First-principles data

* cesium oxotetrafluorovanadate(V) (CsVOF₄) (Pnma), (001) slab: r²SCAN ionization energy 8.53 eV
* (001) Sr₂Sn surface (Pnma): r²SCAN ionization energy 2.58 eV
* (001) Ba₂ErO₃Br surface (P4/nmm): r²SCAN (remark: 4f levels left out) ionization energy 6.36 eV
* NaUF6 (Fm-3m), (100) surface: r²SCAN+rVV10 ionization energy 6.90 eV